First-principles data

Hg<sub>2</sub>InY<sub>2</sub> [No. 127], (100) plane strained biaxially by -4.5% by PET-MAD-S 1.6 (machine-learned potential) -> E<sub>strained</sub> − E<sub>unstrained</sub> 23.51 meV atom⁻¹, mean in-plane stress σ<sub>∥</sub> (positive = tensile) -3.212 GPa
ζ′-Au<sub>5</sub>Sn, +4.5% shear deformation between [0001] and [1-100] by PET-OMAD-S (machine-learned potential) -> E<sub>strained</sub> − E<sub>unstrained</sub> 1.898 meV atom⁻¹, shear component of the stress tensor 0.908 GPa
RbKC2O2 [Cmcm], +1.5% uniaxial strain along [010] by r²SCAN -> E<sub>strained</sub> − E<sub>unstrained</sub> 0.831 meV atom⁻¹, uniaxial stress σ (positive in tension) 1.216 GPa
CuPPtTe<sub>2</sub> [No. 36], biaxially strained by +2% in the (100) plane, cell otherwise fixed by PET-OMat-S (machine-learned potential) -> E<sub>strained</sub> − E<sub>unstrained</sub> 10.05 meV atom⁻¹, mean in-plane stress σ<sub>∥</sub> (positive = tensile) 3.470 GPa
GeO<sub>8</sub>Zr<sub>3</sub> [No. 121], -0.8% uniaxial strain parallel to [001] by rigid-ion Morse (force field) -> E<sub>strained</sub> − E<sub>unstrained</sub> 0.931 meV atom⁻¹, uniaxial stress σ (positive in tension) -3.397 GPa
Sr₂HgAsSb [Cmc2₁, no. 36], +1% equibiaxial strain in (001) by r²SCAN -> E<sub>strained</sub> − E<sub>unstrained</sub> 1.551 meV atom⁻¹, mean in-plane stress σ<sub>∥</sub> (positive = tensile) 0.822 GPa
Co<sub>3</sub>Mo<sub>2</sub>Si<sub>4</sub> [No. 44], (001) plane strained biaxially by +2.4% by MACE-MPA-0 (machine-learned potential) -> E<sub>strained</sub> − E<sub>unstrained</sub> 13.17 meV atom⁻¹, mean in-plane stress σ<sub>∥</sub> (positive = tensile) 6.232 GPa
Ba<sub>2</sub>Cu<sub>2</sub>La<sub>2</sub>S<sub>3</sub>Se<sub>3</sub> [No. 6], biaxially strained by +4.5% in the (001) plane, cell otherwise fixed by GGA-PBEsol -> E<sub>strained</sub> − E<sub>unstrained</sub> 36.44 meV atom⁻¹, mean in-plane stress σ<sub>∥</sub> (positive = tensile) 4.330 GPa
Ag<sub>6</sub>Cu [No. 12], +1.8% shear deformation between [100] and [010] by EAM (force field) -> E<sub>strained</sub> − E<sub>unstrained</sub> 0.765 meV atom⁻¹, shear component of the stress tensor 0.834 GPa
post-perovskite MgGeO3 [Cmcm], -2% biaxial strain in the (100) plane by rigid-ion Morse (force field) -> E<sub>strained</sub> − E<sub>unstrained</sub> 10.34 meV atom⁻¹, mean in-plane stress σ<sub>∥</sub> (positive = tensile) -9.176 GPa
RbCaH3 [Pm-3m], +2.4% biaxial strain in the (001) plane, other dimensions held by PBEsol+D3(BJ) -> E<sub>strained</sub> − E<sub>unstrained</sub> 4.232 meV atom⁻¹, mean in-plane stress σ<sub>∥</sub> (positive = tensile) 1.544 GPa
CoNi<sub>3</sub> [No. 194], (0001) plane strained biaxially by +1.2% by PET-OMat-S (machine-learned potential) -> E<sub>strained</sub> − E<sub>unstrained</sub> 3.746 meV atom⁻¹, mean in-plane stress σ<sub>∥</sub> (positive = tensile) 4.481 GPa
Al<sub>7</sub>P<sub>4</sub>Sb<sub>3</sub> [No. 146], (11-20) plane strained biaxially by -3% by PET-OMat-S (machine-learned potential) -> E<sub>strained</sub> − E<sub>unstrained</sub> 18.84 meV atom⁻¹, mean in-plane stress σ<sub>∥</sub> (positive = tensile) -4.202 GPa
antiperovskite Ba<sub>3</sub>OSn [No. 221], (110) plane strained biaxially by +3.6% by GGA-PBEsol -> E<sub>strained</sub> − E<sub>unstrained</sub> 20.62 meV atom⁻¹, mean in-plane stress σ<sub>∥</sub> (positive = tensile) 2.836 GPa
Ti3Pt [Pm-3n], +2.25% shear strain between [110] and [001] by MEAM (force field) -> E<sub>strained</sub> − E<sub>unstrained</sub> 0.888 meV atom⁻¹, shear component of the stress tensor 0.769 GPa
AsCsCu [No. 12], (100) plane strained biaxially by -1% by HSE (remark: doubtful: the k-mesh, or the interpolation on it, may be too coarse) -> E<sub>strained</sub> − E<sub>unstrained</sub> 1.352 meV atom⁻¹, mean in-plane stress σ<sub>∥</sub> (positive = tensile) -0.658 GPa
TaSn2PtS8 [P2/m], +0.5% biaxial strain in the (001) plane by rev-vdW-DF2 -> E<sub>strained</sub> − E<sub>unstrained</sub> 0.482 meV atom⁻¹, mean in-plane stress σ<sub>∥</sub> (positive = tensile) 0.741 GPa
wurtzite CdTe, +2.4% shear deformation between [11-20] and [1-100] by PET-OMat-S (machine-learned potential) -> E<sub>strained</sub> − E<sub>unstrained</sub> 0.784 meV atom⁻¹, shear component of the stress tensor 0.290 GPa
C<sub>2</sub>O<sub>4</sub>Sn [No. 15], biaxially strained by -1.5% in the (001) plane, cell otherwise fixed by rev-vdW-DF2 -> E<sub>strained</sub> − E<sub>unstrained</sub> 1.696 meV atom⁻¹, mean in-plane stress σ<sub>∥</sub> (positive = tensile) -0.967 GPa
In2Si2O7 [C2/m], +1.6% uniaxial strain along [001], other dimensions held by r²SCAN -> E<sub>strained</sub> − E<sub>unstrained</sub> 1.989 meV atom⁻¹, uniaxial stress σ (positive in tension) 3.817 GPa
Ag<sub>2</sub>GeSiTe<sub>4</sub> [No. 42], +2% uniaxial deformation along [001], cell otherwise fixed by r²SCAN -> E<sub>strained</sub> − E<sub>unstrained</sub> 1.472 meV atom⁻¹, uniaxial stress σ (positive in tension) 0.809 GPa
O<sub>2</sub>Pb [No. 62], (010) plane strained biaxially by -0.75% by r²SCAN -> E<sub>strained</sub> − E<sub>unstrained</sub> 1.062 meV atom⁻¹, mean in-plane stress σ<sub>∥</sub> (positive = tensile) -1.416 GPa
Ge<sub>2</sub>H<sub>2</sub>S<sub>3</sub> [No. 148], (0001) plane strained biaxially by -0.75% by rev-vdW-DF2 -> E<sub>strained</sub> − E<sub>unstrained</sub> 0.242 meV atom⁻¹, mean in-plane stress σ<sub>∥</sub> (positive = tensile) -0.150 GPa
As<sub>2</sub>Ga<sub>5</sub>P<sub>3</sub> [No. 5], +3.38% shear deformation between [010] and [001] by r²SCAN -> E<sub>strained</sub> − E<sub>unstrained</sub> 5.180 meV atom⁻¹, shear component of the stress tensor 2.304 GPa
Ge<sub>2</sub>SeTe, freestanding sheet, ε<sub>biax</sub> = -0.75% in plane by LDA -> E<sub>strained</sub> − E<sub>unstrained</sub> 1.074 meV atom⁻¹, average in-plane stress (tensile positive) -0.531 N/m
PdSe2 [Pa-3], +1% uniaxial strain along [010] by GGA-PBEsol -> E<sub>strained</sub> − E<sub>unstrained</sub> 0.037 meV atom⁻¹, uniaxial stress σ (positive in tension) 0.272 GPa
titanite-type CaGe<sub>2</sub>O<sub>5</sub> [No. 15], (100) plane strained biaxially by -2.4% by PET-OMat-S+D3(BJ) (machine-learned potential) -> E<sub>strained</sub> − E<sub>unstrained</sub> 13.48 meV atom⁻¹, mean in-plane stress σ<sub>∥</sub> (positive = tensile) -8.056 GPa
Mn<sub>3</sub>Ta<sub>5</sub> [No. 123], +2.25% uniaxial strain parallel to [001] by MACE-MPA-0 (machine-learned potential) -> E<sub>strained</sub> − E<sub>unstrained</sub> 6.421 meV atom⁻¹, uniaxial stress σ (positive in tension) 5.755 GPa
FeSi-type GeRu, -0.75% uniaxial strain parallel to [001] by r²SCAN -> E<sub>strained</sub> − E<sub>unstrained</sub> 0.384 meV atom⁻¹, uniaxial stress σ (positive in tension) -1.110 GPa
CoMn [P3m1], -2.4% biaxial strain in the (10-10) plane by MEAM (force field) -> E<sub>strained</sub> − E<sub>unstrained</sub> 11.36 meV atom⁻¹, mean in-plane stress σ<sub>∥</sub> (positive = tensile) -6.714 GPa
Al<sub>6</sub>AsN<sub>2</sub>P<sub>3</sub> [No. 156], (0001) plane strained biaxially by -1% by r²SCAN -> E<sub>strained</sub> − E<sub>unstrained</sub> 2.371 meV atom⁻¹, mean in-plane stress σ<sub>∥</sub> (positive = tensile) -2.164 GPa
HfZrTiNi₄As₃P [Pm], +2% equibiaxial strain in (001), other strain components zero by MACE-MPA-0 (machine-learned potential) -> E<sub>strained</sub> − E<sub>unstrained</sub> 11.18 meV atom⁻¹, mean in-plane stress σ<sub>∥</sub> (positive = tensile) 5.541 GPa